[HSE06 hybrid DFT] Na2SrCoO4 (I-4): maximum local spin moment = 2.266 μB
[HSE06 hybrid DFT] double perovskite Sr2CeIrO6, (010) surface, 5.8 Å film: maximum local spin moment = 0.441 μB
[r2SCAN meta-GGA] NaPrO2 (I41/amd): maximum local spin moment = 1.856 μB
[Hartree-Fock] Cs2MoF5 (P4/mmm, No. 123): maximum local spin moment = 2.723 μB
[vdW-DF-cx] VMo2CrO6 (R3, No. 146) (remark: doubtful): maximum local spin moment = 0.006 μB
[DFT-LDA] MnBe5Te6 (Cm): maximum local spin moment = 4.086 μB
[r2SCAN meta-GGA] EuVO4, thin (001)-oriented layer, about 11 Å thick: maximum local spin moment = 6.046 μB
[r2SCAN+rVV10] KCrSeTe (R3m, No. 160), (11-20) surface, 3.9 Å film: maximum local spin moment = 3.188 μB
[r2SCAN meta-GGA] Cs2RbFeF6 (Fm-3m, No. 225), Co_Fe, 1 in 4: maximum local spin moment = 4.264 μB
[HSE06 hybrid DFT] Cs2MoOCl5 (I4mm, No. 107), (100) surface, 14.3 Å film: maximum local spin moment = 0.484 μB
[HLE17] perovskite RbCaH3, Y_Ca, 25% Y: maximum local spin moment = 0.471 μB
[DFT-LDA] CrVP2O8F2 (P-1, No. 2): maximum local spin moment = 2.815 μB
[MS0] NdSF (P4/nmm): maximum local spin moment = 2.589 μB
[r2SCAN+rVV10] Ba2NiTe4O10Cl2 (P-1, No. 2): maximum local spin moment = 1.653 μB
[MS0] Ti3FePd12 (P-6m2): maximum local spin moment = 3.630 μB
[PBEsol+SOC] wolframite InNbO4, Ag_In, 25% Ag: maximum local spin moment = 0.696 μB, highest atom-resolved orbital moment mL in absolute value = 0.111 μB
[mBEEF] TiMnO4 (I-4m2, No. 119): maximum local spin moment = 2.806 μB
[mBEEF] Cs2ReFBr5 (I4mm, No. 107) (remark: not the ground state): maximum local spin moment = 2.485 μB
[r2SCAN meta-GGA] Rb3TiCl6 (R-3, No. 148): maximum local spin moment = 0.876 μB
[DFT (PBEsol)] RbCrF6 (R-3, No. 148), (11-20) surface, 7.5 Å film: maximum local spin moment = 0.817 μB
[PBEsol+SOC] NaLiMgCoF6 (R3, No. 146): maximum local spin moment = 2.678 μB, highest atom-resolved orbital moment mL in absolute value = 0.163 μB
[BEEF-vdW] NaBe4As3 (P4/mmm, No. 123), neutral H_i, 64-atom cell (remark: doubtful: differences from other cells or methods may come from unequal k-meshes, smearings or other settings): maximum local spin moment = 0.252 μB
[PBEsol+SOC] SrCaRuCuO6 (R3, No. 146): maximum local spin moment = 1.054 μB, highest atom-resolved orbital moment mL in absolute value = 0.054 μB
[HISS] CeBr3 (P63/m): maximum local spin moment = 0.989 μB